DFT results

Ti-for-Al substitution at the metastable Σ5 (310)[001] STGB of θ-CuAl₂, substitutional at an Al site 1.2 Å from the GB plane, one solute per 0.91 nm²; r²SCAN (remark: not checked against measurements); segregation energy from a substitutional site in bulk CuAl2 (negative if bound) -0.55 eV